Computed values

## Si-I, In_Si–Cr_i center, charge 0, spin 5/2, about C3v symmetry, nucleus: Si with 3 Si at 2.33 to 2.37 Å, 1 In at 2.60 Å and 1 Cr at 2.81 Å, 2.81 Å from the atom with the most spin, mean of 3 alike
r2SCAN on HSE06 geometries results
remark: the isotropic part lacks core polarization
²⁹Si Fermi contact term: -0.46 MHz
anisotropic ²⁹Si hyperfine constant b (A∥ = a + 2b): -1.64 MHz

## quartz (SiO2) (P3_221), S_O–H_i center, charge 0, spin 1/2, about C1 symmetry, nucleus: Si with 3 O at 1.60 to 1.61 Å and 1 S at 2.08 Å, 2.91 Å from the atom with the most spin
HSE06 results
remark: this charge is never the stable one; the isotropic part lacks core polarization
²⁹Si Fermi contact term: -7.87 MHz
anisotropic ²⁹Si hyperfine constant b (A∥ = a + 2b): -1.75 MHz

## 4H-SiC (P6_3mc), F_C–Sc_Si center, 4H polytype, charge -1, spin 1/2, on the hexagonal site of Si and the quasi-cubic site of C, about Cs symmetry, nucleus: Si with 4 C at 1.84 to 1.89 Å, 5.16 Å from the atom with the most spin, mean of 2 alike
PBEsol on HSE06 geometries results
remark: the isotropic part lacks core polarization
²⁹Si Fermi contact term: -8.02 MHz
anisotropic ²⁹Si hyperfine constant b (A∥ = a + 2b): -0.86 MHz

## hafnon (HfSiO4), Hf-site vanadium, charge 0, spin 1/2, about D2d symmetry, nucleus: Si with 4 O at 1.63 Å, 3.55 Å from the atom with the most spin, mean of 4 alike
r2SCAN on HSE06 geometries results
remark: the isotropic part lacks core polarization
²⁹Si Fermi contact term: 1.31 MHz
anisotropic ²⁹Si hyperfine constant b (A∥ = a + 2b): 0.21 MHz